First-principles data

## clean (0001) surface of ruthenium in comparison with amorphous HfO<sub>2</sub> bearing 6.7 OH per square nanometer, initial uptake of tetrakis(dimethylamido)hafnium with no inhibitor, P<sub>prec</sub> = 10 Pa
transition-state theory on rev-vdW-DF2//r²SCAN+rVV10 (no better than guessing on published processes) results
remark: this method missed its lab check on sticking probabilities; first steps on ideal surfaces, not a film's selectivity; one patch of a glass that a learned potential made; this approach missed its lab check on selectivity; uptake on Ru(0001) may be too high
log10 of the uptake rate on Ru(0001) over that on HfO2 (150 °C): 0.0
log10 of the uptake rate on Ru(0001) over that on HfO2 (250 °C): 0.0
log10 of the uptake rate on Ru(0001) over that on HfO2 (350 °C): 0.2